{"compound": "Ru3GaGe2", "space_group": "P63/mmc", "method": "r2SCAN+SOC", "electronic density of states near the Fermi level (within about 0.4 eV) [states/eV per atom]": 1.135}